| crystal | system | method | remark | Ge 4s AO contribution to the ionized MO (vertical ionization) [%] | Ge 4p AO contribution to the ionized MO (vertical ionization) [%] | O 2p AO contribution to the ionized MO (vertical ionization) [%] | root-mean-square (RMS) radius of the orbital from which the electron is removed in vertical ionization [angstrom] |
|---|---|---|---|---|---|---|---|
| gaseous GeO(OH) | name: hydroxooxogermanium | ωB97M-V//ωB97X-D3(BJ) | spin-contaminated | 39 | 27 | 26 | 1.6 |